r2SCAN on HSE06 geometries run on alpha-Al2O3 (space group R-3c), C on Al's site next to interstitial O, charge +2, spin 1/2, about C1 symmetry, nucleus: Al with 6 O at 1.82 to 2.00 Å, 1.92 Å from the atom with the most spin (remark: the sign means little, as η is near 1) finished: quadrupole coupling eQVzz/h of ²⁷Al = -3.57 MHz